{"formula": "rhombohedral CrV4", "sg": "R-3m", "xc": "r2SCAN+rVV10", "volume [Å³/atom]": 12.7}
{"formula": "Fe2CoGe", "sg": "F-43m", "xc": "DFT-PBEsol", "average DOS within approximately ±0.2 eV of the Fermi level [states/eV per atom]": 0.475, "average vF [10⁵ m/s]": 3.803, "spin polarisation in the vicinity of the Fermi level [%]": 30.47, "GH [GPa]": 87.48, "E_Hill [GPa]": 232.4, "elastic stiffness constant C11 [GPa]": 285.0}
{"formula": "tetragonal CuNi3Fe2", "sg": "P4/mmm", "case": "(110) face, d_slab = 3.5 Å", "xc": "DFT-PBEsol", "calculated band gap Eg [eV]": 0.00}
{"formula": "cubic manganese aluminum (MnAl)", "sg": "Pm-3m", "case": "(110) face, d_slab = 14.4 Å", "xc": "optB86b-vdW", "remark": "doubtful: it includes the strain energy of another functional's geometry", "surface energy γ [J/m2]": 2.04}
{"formula": "triclinic AuRh2Mg8", "sg": "P-1", "case": "N_i^0, 33-site supercell, all Δμ = 0 relative to the elemental phases", "xc": "DFT-HSE06", "remark": "doubtful: it includes the strain energy of another functional's geometry", "E_form [eV]": -0.05}
{"formula": "Hf3Ti3TeS5Se6", "sg": "P31m", "case": "middle pair", "xc": "HSEsol", "remark": "doubtful: it includes the strain energy of another functional's geometry", "pairwise interaction energy ΔE_int (positive = repulsive) [eV]": -0.484}
{"formula": "Mg8LaZn4", "sg": "I4/mmm", "case": "neutral Zn-on-La antisite, 52-atom cell, from the pure elements", "xc": "r2SCAN+SOC", "remark": "doubtful: it includes the strain energy of another functional's geometry", "E_form [eV]": 2.90}
{"formula": "hexagonal AuCaAs", "sg": "P-6m2", "case": "(11-20) face, d_slab = 6.5 Å", "xc": "DFT-r2SCAN", "remark": "doubtful", "work function Φ [eV]": 3.81}